First-principles data

the gas-phase silylation Hf(N(CH3)2)4 + SiH2Cl2 → Hf(N(CH3)2)3(SiHCl2) + HN(CH3)2
functional: ωB97X-D3(BJ)
Hf-Si distance (new bond in the first product): 2.73 Å
Hf-Si Mayer bond order (new bond in the first product): 0.83
Hirshfeld charge on the Hf in the first product: 0.59 e
H-N distance (new bond in the second product): 1.01 Å
H-N Mayer bond order (new bond in the second product): 0.98